First-principles data

additional Cl atom in a-Ti₃₅Al₁₅N₅₀, averaged over structural models, ZPE neglected | r²SCAN (remark: not checked against measurements; the glass itself settled at a saddle, which makes this unsure; a cell of the glass isn't fully settled; the settled glass's own saddles weren't calculated, which makes the barrier unsure; one hop may have a higher saddle; an unconverged hop may be higher; leaves out a cell with no converged saddle; for H in metallic glasses such barriers are mostly above the measured ones; a learned potential made the glass) | activation energy of permeation (per atom, from Cl2 gas): 1.89 eV